monoclinic Cs3AlP2 (space group P21/c, no. 14) by r²SCAN+rVV10 => splitting of the top two valence bands 0.00 eV
monoclinic K2MoO4 (potassium molybdate) (space group C2/m, no. 12) by r²SCAN => splitting of the top two valence bands 0.10 eV
triclinic Dy2Te4SO14 (space group P-1, no. 2) by r²SCAN => splitting of the top two valence bands 0.01 eV
NaTbSi2O6 (space group P-1) by r²SCAN => splitting of the top two valence bands 0.01 eV